According to DFT (r2SCAN), TiPtGe in P6$_3$mc, no. 186 (remark: doubtful) has an orientationally averaged unscreened plasma frequency of 1.738 eV and an intraband plasma energy for polarisation parallel to the c axis of 1.313 eV. At the DFT-PBEsol level, TiTa3Si2 in Fmm2 (remark: doubtful) shows an orientationally averaged unscreened plasma frequency of 3.772 eV. According to DFT-PBEsol, Ga2SbN2As in P3m1 (on the lattice of Ga2AlN2As) (remark: doubtful) has an orientationally averaged unscreened plasma frequency of 4.064 eV, a Drude plasma frequency for light polarized in the basal plane of 4.512 eV and an out-of-plane (c-axis) ρλ product of 27.00 10⁻¹⁶ Ω m². According to DFT-PBEsol, Pt$_2$Si (diplatinum silicide) in P4/nmm, no. 129 has an orientationally averaged unscreened plasma frequency of 2.936 eV, a Drude plasma frequency for light polarized in the basal plane of 3.006 eV, an intraband plasma energy for polarisation parallel to the c axis of 2.792 eV, a mean ρ$_0$ × λ over crystal directions of 31.63 10⁻¹⁶ Ω m², a ρ$_{0λ}$ within the basal plane of 28.53 10⁻¹⁶ Ω m² and an out-of-plane (c-axis) ρλ product of 40.38 10⁻¹⁶ Ω m².